Q: What does DFT (LDA) give for polar orthorhombic (Pca21) Hf0.5Zr0.5O2 ((101) film at +1% biaxial strain, one quasi-random Hf16Zr16O64 cell) (remark: not checked against measurements)?
A: The computed band gap is 4.0 eV.

Q: What does r2SCAN+rVV10 give for Y,H-codoped t-HfO<sub>2</sub> (P42/nmc) with 3.12% Y on the cation sublattice and 1.56% H on the anion sublattice (no applied stress, one SQS realization with cell contents Hf<sub>31</sub>YO<sub>63</sub>H) (remark: not checked against measurements)?
A: The computed band gap (counting any defect levels) is 5.1 eV.

Task: estimate the HSE06 on r2SCAN+rVV10 geometries result for polar orthorhombic (Pca21) HfO2 with Sc on 6.25% of the cation sites and compensating vacancies on 1.56% of the O sites (clamped to the polar phase's (111) plane at -1% biaxial strain, in its own lowest orientation, one quasi-random Hf30Sc2O63 cell) (remark: not checked against measurements).
Answer: computed band gap (counting any defect levels) 5.0 eV

Q: What does HSE06 on r2SCAN+rVV10 geometries give for ZnO:Se (wurtzite, 2.08% of anion sites substituted) (relaxed lattice, Zn<sub>48</sub>O<sub>47</sub>Se simulation cell) (remark: this method missed its lab check)?
A: The computed band gap (counting any defect levels) is 2.2 eV.

Q: What does HSE06 on r2SCAN+rVV10 geometries give for polar orthorhombic Hf<sub>0.75</sub>Zr<sub>0.25</sub>O<sub>2</sub> (space group 29) with cation-site La at 6.25% and compensating O vacancies on 1.56% of the O sublattice (zero pressure, single Hf<sub>23</sub>Zr<sub>7</sub>La<sub>2</sub>O<sub>63</sub> SQS realization, uniform (no nucleation or domain walls) switching via Pbcm with through-plane O displacement past the cations)?
A: The computed band gap (at the transition state) is 5.0 eV.

Task: estimate the HSE06 on r2SCAN+rVV10 geometries result for Lu-substituted Pbca ZrO<sub>2</sub> (antipolar orthorhombic), Lu/(all cations) = 6.25%, compensating O vacancy site fraction = 1.56% (coherent with the (001) plane of the polar phase at -2% biaxial strain, in its own most stable orientation, one SQS supercell (Zr<sub>30</sub>Lu<sub>2</sub>O<sub>63</sub>)) (remark: not checked against measurements).
Answer: computed band gap (counting any defect levels) 4.9 eV

Task: estimate the DFT-r2SCAN result for zinc blende Zn0.67Mg0.33O with Zr on 2.08% of the cation sites and compensating vacancies on 2.08% of the cation sites (stress-free, one quasi-random Zn30Mg16ZrO48 cell) (remark: the same calculation in HSE06 missed its lab check).
Answer: computed band gap (counting any defect levels) 1.7 eV

Q: What does DFT-PBEsol give for Cr-substituted Pbca Hf<sub>0.5</sub>Zr<sub>0.5</sub>O<sub>2</sub> (antipolar orthorhombic), Cr/(all cations) = 12.5%, compensating O vacancy site fraction = 3.12% (no applied stress, one SQS realization with cell contents Hf<sub>14</sub>Zr<sub>14</sub>Cr<sub>4</sub>O<sub>62</sub>) (remark: not checked against measurements)?
A: The computed band gap (counting any defect levels) is 1.4 eV.

Task: estimate the HSE06 on r2SCAN+rVV10 geometries result for GaN, layered hexagonal, buckling suppressed by constraint, cation-site dopants Sr (4.17%) and Zr (4.17%) (no applied stress, one SQS realization with cell contents Ga<sub>44</sub>Sr<sub>2</sub>Zr<sub>2</sub>N<sub>48</sub>) (remark: this method missed its lab check).
Answer: computed band gap (counting any defect levels) 2.5 eV

Task: estimate the HSE06 on r2SCAN+rVV10 geometries result for AlN, layered hexagonal, buckling suppressed by constraint, cation-site dopants Ca (8.33%) and Ti (8.33%) (ε<sub>xx</sub> = ε<sub>yy</sub> = -3% referred to the wurtzite phase's (0001) plane, one SQS realization, Al<sub>40</sub>Ca<sub>4</sub>Ti<sub>4</sub>N<sub>48</sub>) (remark: this method missed its lab check).
Answer: computed band gap (counting any defect levels) 2.5 eV

Task: estimate the DFT-r2SCAN result for Lu-substituted Pbca HfO<sub>2</sub> (antipolar orthorhombic), Lu/(all cations) = 6.25%, compensating O vacancy site fraction = 1.56% (coherent with the (111) plane of the polar phase at -2% biaxial strain, in its own most stable orientation, one SQS supercell (Hf<sub>30</sub>Lu<sub>2</sub>O<sub>63</sub>)) (remark: not checked against measurements).
Answer: computed band gap (counting any defect levels) 3.8 eV

Task: estimate the rev-vdW-DF2 with spin-orbit coupling result for bilayer ZnBr<sub>2</sub> on ZrSe<sub>2</sub> (CdI<sub>2</sub>-type, parallel, AbC AbC) (stacking written from the bottom layer up, anion sites capitalized, lattice mismatch fully accommodated by strain) (remark: not checked against measurements).
Answer: computed band gap 0.2 eV

Q: What does DFT-PBEsol give for wurtzite GaN with Mg on 6.25% of the cation sites and Mo on 2.08% of the cation sites (stress-free, one quasi-random Ga44Mg3MoN48 cell) (remark: the same calculation in HSE06 missed its lab check)?
A: The computed band gap (counting any defect levels) is 1.1 eV.

Q: What does DFT-HSE06 give for wurtzite GaN with P on 8.33% of the anion sites (stress-free, Ga48P4N44 cell) (remark: this method missed its lab check)?
A: The computed band gap (counting any defect levels) is 2.8 eV.

Q: What does HSE06 on r2SCAN+rVV10 geometries give for NaCl-type AlN with 12.5% Ga and 12.5% Y substitution on the cation sublattice (no applied stress, one SQS realization with cell contents Al<sub>36</sub>Ga<sub>6</sub>Y<sub>6</sub>N<sub>48</sub>) (remark: this method missed its lab check)?
A: The computed band gap (counting any defect levels) is 3.9 eV.

Q: What does HSE06 on r2SCAN+rVV10 geometries give for layered hexagonal (held flat) AlN with Fe on 8.33% of the cation sites (stress-free, one quasi-random Al44Fe4N48 cell) (remark: this method missed its lab check)?
A: The computed band gap (counting any defect levels) is 2.1 eV.